Calculated properties

r²SCAN molecular dynamics gives one impact of a neutral 25 eV Ne atom on Cl-terminated Si0.5Ge0.5(100)-(2×1) (one Cl per dimer atom) (normal incidence, aimed 0.1 Å from the highest Si atom, on a line passing 0.64 Å from an Cl 1.9 Å above the top and 0.10 Å from an Si at the top, slab at 0 K, depths below the host's highest atom, negative above it) (remark: one trajectory, not a mean) an instantaneous slab kinetic energy (t = 29.4 fs) of 14.47 eV, an instantaneous slab kinetic energy (t = 38.6 fs) of 14.81 eV, an instantaneous slab kinetic energy (t = 64.1 fs) of 13.88 eV, an instantaneous slab kinetic energy (t = 87.1 fs) of 12.05 eV, an instantaneous slab kinetic energy (t = 99 fs) of 11.96 eV and an instantaneous slab kinetic energy (t = 122.6 fs) of 5.93 eV.
r²SCAN molecular dynamics gives one impact of a neutral 25 eV F atom on single MoS2 sheet (normal incidence, aimed 0.1 Å from the highest Mo atom, path passing 1.77 Å from one top S and 1.80 Å from another, slab at 0 K, depth below the host's highest atom (negative above)) (remark: one trajectory, not a mean) an instantaneous slab kinetic energy (t = 25.1 fs) of 10.31 eV, an instantaneous slab kinetic energy (t = 32.8 fs) of 12.48 eV, an instantaneous slab kinetic energy (t = 39.5 fs) of 9.53 eV, an instantaneous slab kinetic energy (t = 46.4 fs) of 8.24 eV, an instantaneous slab kinetic energy (t = 60.6 fs) of 7.11 eV and an instantaneous slab kinetic energy (t = 68 fs) of 5.87 eV.
r²SCAN molecular dynamics gives one impact of a neutral 25 eV Ar atom on TiN(111), with a full layer of O in the places of the next N (normal-incidence trajectory, lateral offset 0.46 Å from O (0.9 Å above top) and 1.34 Å from Ti (at top), T = 0 K, depths from the top host atom (positive into the slab)) (remark: one trajectory, not a mean) an instantaneous slab kinetic energy (t = 210.9 fs) of 8.90 eV and an instantaneous slab kinetic energy (t = 253 fs) of 6.81 eV.
r²SCAN molecular dynamics gives one impact of a neutral 50 eV Ar atom on hydroxylated α-cristobalite SiO2(101) surface (4.9 ≡Si–OH per nm²) with HCl added at 2.5 per nm² (incident along the normal, aimed at a point 0.1 Å from the highest Si atom, on a line that passes 1.16 Å from H 0.5 Å above the top and 0.81 Å from O 0.1 Å below the top, slab at 0 K, depths below the host's highest atom, negative above it) (remark: one trajectory, not a mean) an instantaneous slab kinetic energy (t = 295.2 fs) of 8.60 eV.
r²SCAN molecular dynamics predicts that one impact of a neutral 50 eV Ar atom on unsupported monolayer graphene (incidence angle 55° from the surface normal, impact parameters 1.92 and 1.27 Å to two top-layer C atoms, slab at 0 K, depth measured from the topmost host atom, positive inward) (remark: one trajectory, not a mean) has an instantaneous slab kinetic energy (t = 126 fs) of 13.06 eV.
r²SCAN molecular dynamics predicts that one impact of a neutral 25 eV Xe atom on fluorinated monoclinic HfO2(-111) at a coverage of 18.3 F nm⁻² (normal incidence, aimed 0.1 Å from the highest Hf atom, on a line passing 0.54 Å from an F 1.8 Å above the top and 0.10 Å from an Hf at the top, slab at 0 K, depths below the host's highest atom, negative above it) (remark: the total energy wasn't well conserved; one trajectory, not a mean) has an instantaneous slab kinetic energy (t = 77.2 fs) of 9.49 eV, an instantaneous slab kinetic energy (t = 104.1 fs) of 13.89 eV, an instantaneous slab kinetic energy (t = 144.9 fs) of 8.11 eV, an instantaneous slab kinetic energy (t = 186.9 fs) of 7.96 eV, an instantaneous slab kinetic energy (t = 228 fs) of 7.69 eV and an instantaneous slab kinetic energy (t = 270 fs) of 7.57 eV.
r²SCAN molecular dynamics predicts that one impact of a neutral 75 eV Ar atom on Si(100)-(2×1) surface with all dimers doubly occupied by Cl (one per dimer atom) (polar angle 0°, aim offset 0.1 Å from the middle of the largest open gap between the top atoms, incoming line 1.90 Å from Si (1.2 Å below top) and 0.15 Å from Si (2.5 Å below top), 0 K substrate, depths below the host's highest atom, negative above it) (remark: one trajectory, not a mean) has an instantaneous slab kinetic energy (t = 21.3 fs) of 0.14 eV, an instantaneous slab kinetic energy (t = 24.7 fs) of 0.17 eV, an instantaneous slab kinetic energy (t = 33.9 fs) of 21.74 eV, an instantaneous slab kinetic energy (t = 44.3 fs) of 63.69 eV, an instantaneous slab kinetic energy (t = 187.4 fs) of 5.20 eV and an instantaneous slab kinetic energy (t = 355.4 fs) of 3.33 eV.
r²SCAN molecular dynamics gives one impact of a neutral 25 eV Ar atom on Ge(100)-(2×1) surface with all dimers doubly occupied by Cl (one per dimer atom) (normal incidence, aimed 0.1 Å from the highest Ge atom, on a line passing 0.70 Å from an Cl 2.0 Å above the top and 0.10 Å from an Ge at the top, slab at 0 K, depths below the host's highest atom, negative above it) (remark: one trajectory, not a mean) an instantaneous slab kinetic energy (t = 41.6 fs) of 17.92 eV, an instantaneous slab kinetic energy (t = 57 fs) of 17.41 eV, an instantaneous slab kinetic energy (t = 92.3 fs) of 15.25 eV, an instantaneous slab kinetic energy (t = 128.6 fs) of 9.49 eV, an instantaneous slab kinetic energy (t = 209.6 fs) of 6.93 eV and an instantaneous slab kinetic energy (t = 251.6 fs) of 7.13 eV.